Calculated properties

1. OH-terminated amorphous SiO$_2$ (4.1 OH nm⁻²), trichloro(cyclopentadienyl)hafnium adsorbed on a full inhibitor layer of bis(dimethylamino)dimethylsilane (bound by SiMe2(NMe2)2 + H* → SiC4H12N* + C2H7N; 2.1 per nm²), less one molecule per cell,, 1.45 nm² cell: r²SCAN+rVV10 (remark: not checked against measurements; one patch of a glass that a learned potential made; the reference layer relaxed to a lower form; the slab has a lower form) adsorption energy of the intact molecule, negative when bound -0.71 eV